* SrMg3Ag2 (space group P6/mmm): PET-OMat-S (machine-learned potential) frequency of the lowest Γ-point optical mode (negative values denote imaginary frequencies) 64.27 cm⁻¹
* CdHfSb (space group P4/nmm, No. 129): DFT-r2SCAN frequency of the lowest Γ-point optical mode (negative values denote imaginary frequencies) 69.93 cm⁻¹
* CsLiMgTe2 (space group C2/m, No. 12): DFT-HSE06 frequency of the lowest Γ-point optical mode (negative values denote imaginary frequencies) 33.92 cm⁻¹
* Sr2Bi2S7 (space group Imma, No. 74): DFT-r2SCAN frequency of the lowest Γ-point optical mode (negative values denote imaginary frequencies) -277.4 cm⁻¹
* In4NPAs2 (space group R3m): DFT-PBEsol frequency of the lowest Γ-point optical mode (negative values denote imaginary frequencies) 32.86 cm⁻¹
* Rb3AlH6 (space group Fm-3m, No. 225): DFT-r2SCAN frequency of the lowest Γ-point optical mode (negative values denote imaginary frequencies) -97.80 cm⁻¹, direction-averaged optical dielectric constant 2.957, directionally averaged long-wavelength refractive index 1.720, birefringence Δn (ne − no) 0.000
* Rb2KTlI4 (space group P2/m, No. 10), -2.4% uniaxial strain along [100]: DFT-PBEsol frequency of the lowest Γ-point optical mode (negative values denote imaginary frequencies) 20.77 cm⁻¹, direction-averaged optical dielectric constant 3.483, directionally averaged long-wavelength refractive index 1.866
* GeClBr (space group C2/m, No. 12): DFT (LDA) frequency of the lowest Γ-point optical mode (negative values denote imaginary frequencies) 59.26 cm⁻¹
* SrPdF6 (space group Fm-3m, No. 225), +3% biaxial strain in the (001) plane, other dimensions held: DFT-r2SCAN frequency of the lowest Γ-point optical mode (negative values denote imaginary frequencies) 32.79 cm⁻¹, direction-averaged optical dielectric constant 2.111, directionally averaged long-wavelength refractive index 1.453, birefringence Δn (ne − no) 0.003
* Rb2TlInO4 (space group P2/m, No. 10): DFT-r2SCAN frequency of the lowest Γ-point optical mode (negative values denote imaginary frequencies) 73.32 cm⁻¹, direction-averaged optical dielectric constant 4.206, directionally averaged long-wavelength refractive index 2.051
* In5P4Sb (space group Cm), +2% uniaxial strain along [100]: PET-OMAD-S+D3(BJ) (machine-learned potential) frequency of the lowest Γ-point optical mode (negative values denote imaginary frequencies) 40.64 cm⁻¹
* Nb2Ru2CN2 (space group Imm2, No. 44): PET-MAD-S 1.6 (machine-learned potential) frequency of the lowest Γ-point optical mode (negative values denote imaginary frequencies) -137.8 cm⁻¹
* Sr2OsGa (space group R3m, No. 160): SevenNet-l3i5 (machine-learned potential) frequency of the lowest Γ-point optical mode (negative values denote imaginary frequencies) 55.14 cm⁻¹
* CaCdNH (space group P63mc, No. 186): DFT-r2SCAN frequency of the lowest Γ-point optical mode (negative values denote imaginary frequencies) 49.68 cm⁻¹, direction-averaged optical dielectric constant 5.901, directionally averaged long-wavelength refractive index 2.429
* La3Y3InGa2Ge3 (space group C2, No. 5), -1.5% biaxial strain in the (001) plane: PET-OMat-S (machine-learned potential) frequency of the lowest Γ-point optical mode (negative values denote imaginary frequencies) 66.18 cm⁻¹
* LiTcF6 (space group Fm-3m, No. 225): DFT-r2SCAN frequency of the lowest Γ-point optical mode (negative values denote imaginary frequencies) -29.90 cm⁻¹
* Sr2ZnCd3Sn2Si2 (space group C2, No. 5), on the lattice of Sr2ZnCd3Ge2Si2: DFT-r2SCAN frequency of the lowest Γ-point optical mode (negative values denote imaginary frequencies) -66.08 cm⁻¹
* CoPtSi (space group F-43m), on the lattice of IrPtSi: DFT-PBEsol frequency of the lowest Γ-point optical mode (negative values denote imaginary frequencies) 188.2 cm⁻¹
* MgHfIrRh (space group F-43m, No. 216): DFT-HSE06 frequency of the lowest Γ-point optical mode (negative values denote imaginary frequencies) 160.6 cm⁻¹
* LiAuH2 (space group R-3m, No. 166), -2% uniaxial strain along [11-20]: PBEsol+D3 frequency of the lowest Γ-point optical mode (negative values denote imaginary frequencies) 266.6 cm⁻¹
* GeTiO4 (space group Cc, No. 9), -1% biaxial strain in the (100) plane: DFT-HSE06 frequency of the lowest Γ-point optical mode (negative values denote imaginary frequencies) 17.41 cm⁻¹
* Ga2Te5 (digallium pentatelluride) (space group I4/m, No. 87), -2.4% uniaxial strain along [001]: DFT-r2SCAN frequency of the lowest Γ-point optical mode (negative values denote imaginary frequencies) 67.12 cm⁻¹, direction-averaged optical dielectric constant 12.16, directionally averaged long-wavelength refractive index 3.487
* YAg5 (space group F-43m): MACE-MPA-0 (machine-learned potential) frequency of the lowest Γ-point optical mode (negative values denote imaginary frequencies) 33.29 cm⁻¹
* InPb (space group P4/mmm, No. 123), on the lattice of InSn: AM05 frequency of the lowest Γ-point optical mode (negative values denote imaginary frequencies) 42.43 cm⁻¹